Computed values

GGA-PBEsol predicts that a Mn atom occupying a Mg lattice site (Mn_Mg) (next to 12 Mg) in Mg7Sb (#225) (1 in 28) has a near-Fermi-level density of states (DOS, window half-width ≈ 0.4 eV) of 0.441 states/eV per atom, a spin polarization near the Fermi level of -11.34 %, a net spin magnetic moment per cell of 3.56 μB and a largest local spin magnetic moment μ_spin of 3.605 μB.

r²SCAN+SOC gives Ge substituting for As (site 2 of 2) in Cs2Mo3As3 (P-6m2) (1 in 12) a near-Fermi-level density of states (DOS, window half-width ≈ 0.4 eV) of 0.503 states/eV per atom.

GGA-PBEsol predicts that Ag substituting for Pd in Fe3PtPdNi3 (P4mm) (1 in 4) has a near-Fermi-level density of states (DOS, window half-width ≈ 0.4 eV) of 1.014 states/eV per atom, a spin polarization near the Fermi level of -43.48 %, a net spin magnetic moment per cell of 43.04 μB and a largest local spin magnetic moment μ_spin of 2.901 μB.

r²SCAN+D3(BJ)-ATM gives P substituting for Te in Y5Te (P4/mmm) (1 in 4) a near-Fermi-level density of states (DOS, window half-width ≈ 0.4 eV) of 1.292 states/eV per atom.

HSE06 hybrid DFT predicts that a Ge atom occupying a Si lattice site (Ge_Si) in CoAl6Si2 (#157) (1 in 12) has a near-Fermi-level density of states (DOS, window half-width ≈ 0.4 eV) of 0.201 states/eV per atom.

HSE06 hybrid DFT gives a F atom occupying a N lattice site (F_N) in anti-NiAs-type NbN (1 in 18) a near-Fermi-level density of states (DOS, window half-width ≈ 0.4 eV) of 0.141 states/eV per atom.

r²SCAN+SOC predicts that a Sn atom occupying an Au lattice site (Sn_Au) in CuAuO2 (#98) (1 in 8) has a near-Fermi-level density of states (DOS, window half-width ≈ 0.4 eV) of 0.465 states/eV per atom.

HSE06 hybrid DFT gives a neutral Zn antisite on the Ir site (Zn_Ir) in IrAg2Zn5 (#12) (32-atom cell) a near-Fermi-level density of states (DOS, window half-width ≈ 0.4 eV) of 0.251 states/eV per atom.